single interstitial Ge atom in a-Ti35Al15N50, seeded in the largest open-volume sites and relaxed, site-averaged by DFT (r2SCAN) (remark: a learned potential made the glass) => Bader charge of Ge (at the easiest hop's saddle) -0.62 e, Bader volume of Ge (at the easiest hop's saddle) 21.6 Å³, magnetic moment of Ge (at the easiest hop's saddle) 0 μB, distance from Ge to its nearest atom (at the easiest hop's saddle) 2.13 Å
diamond-cubic Ge (Fd-3m), In on Ge's site next to interstitial H, at the measured lattice, charge 0, atom: Ge with 3 Ge at 2.42 to 2.44 Å and 1 In at 2.52 Å, 2.5 Å from the defect by DFT (r2SCAN) => Bader charge of Ge (ground state) -0.14 e, change in the Bader charge of Ge (from the perfect crystal) -0.14 e
single interstitial Ge atom in a-WSi2, seeded in the largest open-volume sites and relaxed, site-averaged by DFT (r2SCAN) (remark: a learned potential made the glass) => Bader charge of Ge (at the easiest hop's saddle) -0.21 e, Bader volume of Ge (at the easiest hop's saddle) 16.2 Å³, magnetic moment of Ge (at the easiest hop's saddle) 0 μB, distance from Ge to its nearest atom (at the easiest hop's saddle) 2.44 Å
single interstitial Ge atom in a-AlN, q = +4, ensemble mean over amorphous models, lowest-energy site in each by DFT (r2SCAN) (remark: a learned potential made the glass) => Bader charge of Ge 2.01 e, net spin moment 0.0 μB
W (Pm-3n), Ge diffusing by the vacancy mechanism, W-site substitutional–vacancy pair, vacancy also on the W site by DFT (r2SCAN) => Bader charge of Ge (at the transition state) -0.52 e, magnetic moment of Ge (at the transition state) 0 μB, relaxation volume (at the transition state) -7.7 Å³, shortest Ge-W distance (at the transition state) 2.52 Å
NNb (P-6m2), Ge diffusing by the vacancy mechanism, Nb-site substitutional–vacancy pair, vacancy also on the Nb site by DFT (r2SCAN) => Bader charge of Ge (at the transition state) 0.64 e, magnetic moment of Ge (at the transition state) 0 μB, relaxation volume (at the transition state) 0.3 Å³, shortest Ge-N distance (at the transition state) 2.23 Å, shortest Ge-Nb distance (at the transition state) 2.71 Å
cubic O3Y2 (Ia-3), Ge_Y-F_O, charge +2, on the Y site with 6 O at 2.25 to 2.33 Å, atom: Ge with 4 O at 1.80 to 1.83 Å, part of the defect by DFT (r2SCAN) => Bader charge of Ge (ground state) 2.39 e
wurtzite AlN, Ge_Al-Ga_Al, charge -1, atom: Ge with 3 N at 2.01 to 2.02 Å, part of the defect by DFT (r2SCAN) => Bader charge of Ge (ground state) 1.00 e
Mo2N (I41/amd), Ge migration by the interstitial mechanism by DFT (r2SCAN) => Bader charge of Ge (at the transition state) -0.34 e, magnetic moment of Ge (at the transition state) 0 μB, relaxation volume (at the transition state) 22.1 Å³, shortest Ge-Mo distance (at the transition state) 2.23 Å, shortest Ge-N distance (at the transition state) 2.78 Å
Ni2Si (Pnma), Ge_Ni center, most favorable crystallographically distinct site by DFT (r2SCAN) => Bader charge of Ge 0.08 e, magnetic moment of Ge 0 μB, relaxation volume 6.2 Å³, shortest Ge-Ni distance 2.38 Å, shortest Ge-Si distance 2.52 Å
N2TaTi (I4_1/amd), interstitial Ge diffusion, ordered alloy by DFT (r2SCAN) => Bader charge of Ge (at the transition state) 0.04 e, magnetic moment of Ge (at the transition state) 0 μB, relaxation volume (at the transition state) 27.2 Å³, shortest Ge-N distance (at the transition state) 1.82 Å, shortest Ge-Ti distance (at the transition state) 2.21 Å